First-principles data

Calculations on the point defect Li$_\text{Zr}$ in rock-salt zirconium mononitride (12.5% Li) with r2SCAN yield a DOS near E$_F$ (about ±0.4 eV) of 0.254 states/eV per atom.
With vdW-DF-cx, we obtain for the neutral point defect Ni$_\text{Ga}$ in GaMgNiRu [F-43m, No. 216] (32-atom cell) a DOS near E$_F$ (about ±0.4 eV) of 0.605 states/eV per atom.
With HSE06, we obtain for a neutral Zr vacancy (site 2 of 2) in Hf4Zr3C7 [R-3m] (42-atom cell) a DOS near E$_F$ (about ±0.4 eV) of 0.219 states/eV per atom.
With HSE06, we obtain for Cu substituting for Al in Ni3ZnAl2 [P4/mmm] (1 in 8) a DOS near E$_F$ (about ±0.4 eV) of 0.378 states/eV per atom.
With OFR2, we obtain for A15 Cr$_3$Ir a DOS near E$_F$ (about ±0.4 eV) of 1.388 states/eV per atom.
With r2SCAN, we obtain for the point defect Ru$_\text{Pt}$ in Cu$_3$Pt [Pm-3m, No. 221] (1 in 8) a DOS near E$_F$ (about ±0.4 eV) of 0.524 states/eV per atom, a spin polarisation in the vicinity of the Fermi level of -11.56 %, a total magnetic moment per cell of 1.891 μ_B and a max. atomic spin moment m$_s$ of 1.327 μ_B.
With rev-vdW-DF2, we obtain for P substituting for Se (site 1 of 2) in Pd3Se4 [R-3m] (1 in 16) a DOS near E$_F$ (about ±0.4 eV) of 0.432 states/eV per atom.
Calculations on the point defect Cd$_\text{Sb}$ (4-fold site) in Cu$_2$LaSb$_2$ [Cmme, No. 67] (1 in 12) with PBEsol yield a DOS near E$_F$ (about ±0.4 eV) of 0.289 states/eV per atom.
With r2SCAN+SOC, we obtain for the neutral point defect H$_\text{i}$ in InIr$_2$Mg [P4/mmm, No. 123] (32-atom cell) a DOS near E$_F$ (about ±0.4 eV) of 0.303 states/eV per atom.
With r2SCAN, we obtain for a neutral Y-on-In antisite in YPd9In2 [P4/mmm] (24-atom cell) a DOS near E$_F$ (about ±0.4 eV) of 0.577 states/eV per atom.
Calculations on L10 manganese aluminum with r2SCAN+rVV10 yield a DOS near E$_F$ (about ±0.4 eV) of 0.515 states/eV per atom, a spin polarisation in the vicinity of the Fermi level of -41.41 % and a max. atomic spin moment m$_s$ of 2.825 μ_B. Experimentally, MnAl (τ, P4/mmm) has an ordered moment of 1.94 μB (for Mn).
With TM, we obtain for the neutral point defect Li$_\text{i}$ in B$_4$InSb$_5$ [Cm, No. 8] (30-atom cell) a DOS near E$_F$ (about ±0.4 eV) of 0.200 states/eV per atom.
Calculations on C substituting for S in rock-salt ScS [Fm-3m] (1 in 16) with LDA yield a DOS near E$_F$ (about ±0.4 eV) of 0.535 states/eV per atom.
Calculations on Sb substituting for Ta in TaO [Pm-3m] (1 in 12) with LAK (remark: doubtful: the average over energy may be far from the value at the Fermi level itself, and can even change the other way) yield a DOS near E$_F$ (about ±0.4 eV) of 0.241 states/eV per atom.
Calculations on AlIn$_2$Mg$_9$ [P4/mmm, No. 123] with HSE12 yield a DOS near E$_F$ (about ±0.4 eV) of 0.330 states/eV per atom.
Calculations on Hf$_7$Ir$_4$Ti [Cm, No. 8] (close pair) with PBEsol yield a DOS near E$_F$ (about ±0.4 eV) of 0.718 states/eV per atom.
With HSE06, we obtain for Na substituting for Sn in delta-AuSn [P63/mmc] (1 in 16) a DOS near E$_F$ (about ±0.4 eV) of 0.295 states/eV per atom.
Calculations on the point defect Mn$_\text{Co}$ (site 1 of 2) in C14 Co$_2$Ta (1 in 24) with r2SCAN yield a DOS near E$_F$ (about ±0.4 eV) of 1.226 states/eV per atom, a spin polarisation in the vicinity of the Fermi level of -15.01 %, a total magnetic moment per cell of 37.25 μ_B and a max. atomic spin moment m$_s$ of 2.812 μ_B.
Calculations on the neutral point defect V$_\text{Ni}$ (site 2 of 5) in GaNi$_{14}$W [P4/mmm, No. 123] (32-atom cell) with PBEsol yield a DOS near E$_F$ (about ±0.4 eV) of 1.269 states/eV per atom, a spin polarisation in the vicinity of the Fermi level of -36.86 %, a total magnetic moment per cell of 9.074 μ_B and a max. atomic spin moment m$_s$ of 0.714 μ_B.
Calculations on the neutral point defect Ga$_\text{Cu}$ in BaCu$_2$GaSe$_4$ [I-42m, No. 121] (32-atom cell) with r2SCAN yield a DOS near E$_F$ (about ±0.4 eV) of 0.253 states/eV per atom.
Calculations on GaIn$_2$Rh$_4$Ti [P4/mmm, No. 123] with SG4 yield a DOS near E$_F$ (about ±0.4 eV) of 0.566 states/eV per atom.
With PBEsol, we obtain for N substituting for C in YPt2B2C [I4/mmm] (11.1% N) a DOS near E$_F$ (about ±0.4 eV) of 0.316 states/eV per atom.
With AM05+SOC, we obtain for the point defect Li$_\text{Ni}$ in CuAl2-type NiTa$_2$ (25% Li) a DOS near E$_F$ (about ±0.4 eV) of 0.986 states/eV per atom.
Calculations on the point defect In$_\text{Mo}$ (3-fold site) in CHfMoN [P31m, No. 157] (1 in 9) with r2SCAN yield a DOS near E$_F$ (about ±0.4 eV) of 0.304 states/eV per atom.
With r2SCAN, we obtain for the point defect Ga$_\text{Al}$ in Al$_2$Fe$_5$Si [Fmmm, No. 69] (1 in 8) (remark: doubtful: the cells may be in different spin or electronic states, so their differences needn't come from the stated change) a DOS near E$_F$ (about ±0.4 eV) of 0.595 states/eV per atom, a total magnetic moment per cell of 0.003 μ_B and a max. atomic spin moment m$_s$ of 2.610 μ_B.
Calculations on a neutral Co vacancy in CoCN2 [P63/mmc] (32-atom cell) with r2SCAN yield a DOS near E$_F$ (about ±0.4 eV) of 0.285 states/eV per atom.
Calculations on Nb substituting for U in UPd2Ga [Pnma] (25% Nb) with LDA yield a DOS near E$_F$ (about ±0.4 eV) of 1.635 states/eV per atom, a spin polarisation in the vicinity of the Fermi level of 58.08 %, a total magnetic moment per cell of 5.688 μ_B and a max. atomic spin moment m$_s$ of 1.746 μ_B.
Calculations on A15 SnTa$_3$ with TM yield a DOS near E$_F$ (about ±0.4 eV) of 0.980 states/eV per atom.
Calculations on Sb substituting for As (next to 1 As and 3 Re) in Re3As7 [Im-3m] (1 in 28) with revTPSS yield a DOS near E$_F$ (about ±0.4 eV) of 0.475 states/eV per atom.
With SCAN, we obtain for the neutral point defect V$_\text{Si}$ in BiSi$_2$Sr$_5$ [I4/mcm, No. 140] (32-atom cell) a DOS near E$_F$ (about ±0.4 eV) of 0.403 states/eV per atom.
Calculations on Sc6In2N [Fm-3m] with optB88-vdW yield a DOS near E$_F$ (about ±0.4 eV) of 0.922 states/eV per atom.
Calculations on Sr2Pd4In3Ga [P-4m2] with r2SCAN yield a DOS near E$_F$ (about ±0.4 eV) of 0.462 states/eV per atom.